Simulation summary

Crystal, Symmetry, System, Theory, Remark, Result
the reaction Rh(CH2CHCHCH2)(Cp)* + O* → Rh(CH2CHCHCH2)* + cyclo[CH(O)CHCHCHCH]* on Rh(100), -, -, harmonic transition-state theory on r²SCAN+rVV10//rev-vdW-DF2, "the same calculation in rev-vdW-DF2 missed its lab check on barriers; only an estimate, as no saddle converged", "log₁₀(k_−1/s⁻¹), reverse step, per site with θ = 1 for each reacting adsorbate, T = 300 °C -0.5"
ordered Hf0.5Zr0.5O2, "Pc, monoclinic", "pair made of an Y atom occupying a Zr lattice site and a C atom occupying an O lattice site, an ordered alloy, in its lowest form at each charge", HSE06, the supercell may bias an open shell's anisotropy; not checked against measurements, "change in defect formation energy at -1.5% volumetric strain under hydrostatic deformation, charge state +2, Fermi level at the VBM 247 meV; change in defect formation energy at +1.5% volumetric strain under hydrostatic deformation, charge state +2, Fermi level at the VBM -262 meV; formation energy at -2% (001) biaxial strain relative to the unstrained crystal, charge state +2, Fermi level at the valence band maximum 402 meV; formation energy at +2% (001) biaxial strain relative to the unstrained crystal, charge state +2, Fermi level at the valence band maximum -478 meV; change in defect formation energy at -1% strain under uniaxial stress along [100], charge state +2, Fermi level at the VBM 64 meV; change in defect formation energy at +1% strain under uniaxial stress along [100], charge state +2, Fermi level at the VBM -72 meV"
"an extra Ir atom in amorphous SiO2 of ordinary density, built by bond switching", -, mean over cells' lowest sites, r²SCAN, not checked against measurements; the glass is a bond-switching model; inside a band, triple donor level (+3/+2) above E_v -1.07 eV
A-La2O3, -, "pair made of H in an interstitial position and a missing La atom, charge -2, C1 but nearly Cs symmetry, local vibrational mode: the highest of 3, mainly a stretch of O-H", r²SCAN, -, v = 0 → 1 transition wavenumber in this mode's one-dimensional anharmonic potential 3572 cm⁻¹; anharmonic wavenumber of the first overtone 6986 cm⁻¹; anharmonic fundamental ν_01 after H → D isotopic substitution 2631 cm⁻¹; anharmonic H/D frequency ratio 1.358; percentage change in wavenumber from harmonic to anharmonic -4.2 %
Mo, "Im-3m, cubic", "W_Mo-O_i pair, 108-site supercell, 4.85 Å apart, sharing 1 host neighbour, O beside 6 Mo", r²SCAN, not checked against measurements, "E_bind (> 0 attractive, < 0 repulsive) 0.010 eV"
wurtzite-phase ZnO(0001) ALD starting surface with 5.6 bridging hydroxyls (OH) per nm², -, "reaction O-SnMe(NMe2)2* + H2O → O-SnMe(NMe2)(OH)* + HNMe2 (co-reactant's ligand exchange; following O-H* + SnMe(NMe2)3 → O-SnMe(NMe2)2* + HNMe2; the grafted Sn is bonded to one O and one OH of the surface), 1.08 nm² cell", transition-state theory on r²SCAN+rVV10, this method missed its lab check on barriers; a barrierless path may exist; a higher saddle may lie on the way; the polar slab has an unscreened field; the reference surface relaxed to a lower form; the surface rearranged as it relaxed, "log10[k(100 °C)/s⁻¹], starting from an intermediate -1.5; log10[k(200 °C)/s⁻¹], starting from an intermediate 1.7; log10[k(300 °C)/s⁻¹], starting from an intermediate 3.8; log10[k(400 °C)/s⁻¹], starting from an intermediate 5.3"
AlN, -, "Mn atom occupying an Al lattice site, charge -1, spin 5/2, about C3v symmetry, nucleus: N with 4 Al at 1.89 to 1.90 Å, 3.09 Å from the atom with the most spin", HSE06, -, a_iso(¹⁴N) 0.90 MHz; axial part b of the ¹⁴N hyperfine interaction (A∥ = a_iso + 2b) 0.29 MHz; ¹⁴N nuclear quadrupole coupling constant -0.02 MHz; spin density integrated over the atom's Voronoi cell 0.015 electrons; s-orbital spin population in the atom's PAW sphere 0.002 electrons; site-projected net spin of p character (PAW sphere) 0.008 electrons
antiferrodistortive TiSrO3, -, "Os atom occupying a Ti lattice site, net spin 3 μB at charge +1 and 2 μB at charge 0", HSE06, depends on the cell's size; may include a distortion of the host itself; such values missed their lab check, Franck–Condon relaxation energy in charge state +1 after a vertical transition from charge state 0 0.85 eV; mean number of phonons emitted (Huang–Rhys factor) on relaxing in charge state +1 from the charge 0 geometry 15; effective phonon frequency ħΩ for charge state +1 in the +1/0 configuration coordinate diagram 45 meV; Franck–Condon relaxation energy in charge state 0 after a vertical transition from charge state +1 0.81 eV; mean number of phonons emitted (Huang–Rhys factor) on relaxing in charge state 0 from the charge +1 geometry 14; effective phonon frequency ħΩ for charge state 0 in the +1/0 configuration coordinate diagram 47 meV
an O vacancy in amorphous In-Ga-Zn oxide (In:Ga:Zn = 3:1:1), -, 168-atom sample no. 6, HSE06 + transition-state theory with r²SCAN prefactors, a learned potential made the glass; not checked against measurements, "log10 of the defect diffusion coefficient in cm²/s at 100 °C, with the Fermi level at the CBM and trapping at charge 0 -22.8; log10 of the defect diffusion coefficient in cm²/s at 200 °C, with the Fermi level at the CBM and trapping at charge 0 -17.9"
"In-O bond cleavage of the In(OH)2(H2O)-OGa(OH)2(H2O) cluster for an oxide of In, Ga, Zn or Sn such as IGZO or ITO, by HF2⁻ anion in aqueous solution", -, "3 further explicit waters, etchant at 1 mol/L, a path on which the metal first binds the new group", ωB97M-V/SMD//B3LYP-D4, "this method missed its lab check; includes the metal's uptake of water; the metal may hold too few waters; forms with a further bridge, which can be much lower, were left out", electronic energy of the post-reaction complex with respect to the separated reactants -142.9 kJ/mol
a bilayer of H-MoSeTe (Se-Mo-Te from the bottom) on H-MoSeTe (Te-Mo-Se from the bottom) in AbA AcA stacking, -, "sites lettered from the bottom, anions in capitals", r²SCAN+rVV10, not checked against measurements, relative energy with respect to AbA BaB stacking 80.12 meV per unit cell; van der Waals gap (distance between facing atomic planes) 3.809 Å
interstitial C near the interface of nitrided SiO2 on 4H-SiC(11-20), -, "5.3 Å into the amorphous SiO2 from interface 2, bonded to 1 O + 1 Si at charge +2, bonded to 1 O + 2 Si at charge -1", r²SCAN, one site in one model; one charge is only metastable; includes a wider rearrangement of the stack; the same calculation in HSE06 missed its lab check, defect level (+2/+1) above E_V of 4H-SiC -0.35 eV; defect level (+2/0) above E_V of 4H-SiC -0.24 eV; defect level (+1/0) above E_V of 4H-SiC -0.12 eV; defect level (0/-1) above E_V of 4H-SiC 2.88 eV
3C-SiC(001)-2×1 with the rest of the surface covered by H, -, "reaction SiCl2(g) → SiCl2* (addition to dangling bonds; one Si atom bonds to the bare site) at a bare Si atom, a neighbouring Si bears H, 1.52 nm² cell", rev-vdW-DF2//r²SCAN+rVV10, not checked against measurements, precursor-state adsorption energy before reaction (negative = bound) -0.38 eV; energy change on going from the separated reactants to the product -1.54 eV
gas-phase dissociative ionization e⁻ + YEt2(NH2) → YEt(NH2)⁺ (rearranged) + C2H5 + 2 e⁻, -, -, PBE0-D3(BJ)//ωB97X-D3(BJ), not checked against measurements, minimum energy thermochemically required for the reaction at 0 K 7.83 eV
MgO, -, "pair made of a missing Mg atom and a Na atom occupying a Mg lattice site, charge -1, spin 1, about C2v symmetry, nucleus: O with 4 Mg at 2.02 to 2.17 Å and 1 Na at 2.25 Å, with the most spin, mean of 2 alike", HSE06, -, site-projected net spin of p character (PAW sphere) 0.637 electrons
"HNMe2 adsorbed on GaAs(110), with one OH on each top Ga and one H on each top As", -, "coverage 0.74 per nm², intact", ωB97M-V//r²SCAN+rVV10, "not checked against measurements; the surface is metastable, as it has a lower form; at best metastable, as a reacted form is lower in r2SCAN+rVV10; a bond of the surface opens", "adsorption energy, defined as E(adsorbate/surface) − E(surface) − E(free adsorbate) -1.00 eV"
pre-reactive complex for the protonolysis reaction RhCl(PF3)2 + H2O2 → Rh(OOH)(PF3)2 + HCl in the gas phase, -, singlet, ωB97X-D3(BJ), -, "S_rel (298 K, 1 bar, separated reactants as zero) -167.1 J/(mol K); net charge of the first reactant fragment from Hirshfeld population analysis -0.10 e"
the reaction Sc(acac)3* + H* → Sc(acac)2* + Hacac* on Sc/Si-terminated ScSi(010) (axes c < a < b), -, "Hacac: acetylacetone (enol), acac: acetylacetonate", RPBE//rev-vdW-DF2, -, activation energy E_a (reference: reactants adsorbed separately) 2.80 eV
θ-Al2O3, "C2/m, monoclinic", "F atom occupying an O lattice site, on the O site with 3 Al neighbours at a mean 1.79 Å, net spin 1 μB at charge 0 and 0 μB at charge -1, in a metastable form at charge -1", DD-r²SCAN, "one charge is never the lowest (negative U); such barriers missed their lab check, and real ones can be far lower", classical electron capture barrier at charge 0 from the configuration coordinate diagram 0.03 eV; Marcus barrier for electron capture in charge state 0 0.03 eV
fragmentation of surface-bound Al(C2H5)3 into Al(C2H5)2 and C2H5 adsorbates on Al-terminated Al3Ti(110) after preadsorption of 17.9 × 10¹⁴ Ti atoms/cm², -, 1.4 nm² cell, harmonic transition-state theory on rev-vdW-DF2, "this method missed its lab check on clean surfaces' barriers; the program warned about an electronic state; no saddle, and the path may rise further; may be too fast, as any rise to the separated fragments isn't counted", base-10 logarithm of the reactive sticking coefficient at 300 °C 0.0
an N dangling bond (backed by two Ga and one Al) near the interface of Al2O3 on Al0.25Ga0.75N(0001), -, "1.1 Å into the Al0.25Ga0.75N from interface 2, the N face, (000-1), of Al0.25Ga0.75N against Al2O3, total charge 0, reaction: N-H → bare N + H on a nearby anion", r²SCAN + transition-state theory with a kT/h prefactor, one path at one site in one model; not checked against measurements, "order of magnitude, log10(k/s⁻¹), of the forward rate with zero-point vibrational energy correction at 125 °C -12.5; order of magnitude, log10(k/s⁻¹), of the forward rate with zero-point vibrational energy correction at 400 °C -1.9"
clean GaN(10-10), -, "surface Ga atom (bonded to 3 N, and to O of the adsorbate; 0.1 Å above the adsorbate-free surface's top heavy atom) beside reacted iPrOH (split into C3H7O (on Ga) and H (on N)), coverage 1.01 per nm²", HSE06 ΔSCF on r²SCAN+rVV10 geometries, "its lab check passed, but had no case like this; its calibration, in a metal, may not carry over; other products may be lower", binding energy E_b of the gallium 2p3/2 level with respect to the vacuum level of the surface without adsorbates (calibrated to one measured line) 1121.71 eV
(110) surface of α-PdCl2, -, "reaction Pd(CF3COO)* + Cl* → Pd vacancy + PdCl(CF3COO)(g) at a top Pd atom (originally bonded to 4 Cl), 1.55 nm² cell", HSE06-D3(BJ)//r²SCAN+rVV10, not checked against measurements, desorption energy of the volatile etch product 4.94 eV
amorphous In-Ga-Zn oxide (In:Ga:Zn = 2:1:3), -, "In atom (neighbours O at 2.04, 2.15, 2.22 and 2.24 Å; H at 1.78 Å; nearest metal Ga at 3.07 Å; 1.78 Å from the defect) at an O vacancy holding one H (charge -1; as H on metal; the missing O was bonded to 2 In and 1 Ga; nearest metals In at 1.9 Å, Ga at 1.9 Å, In at 2.4 Å, Zn at 2.6 Å and Zn at 3.3 Å)", r²SCAN, "such values missed their lab check, which had only other elements; a learned potential made the glass; it may ionize in a larger cell; metals trap two of the electrons, and in HSE06 such forms are almost never as stable as charge +1; the sign means little, as η is near 1", QCC C_Q for In-115 -268 MHz; quadrupole asymmetry parameter η 0.96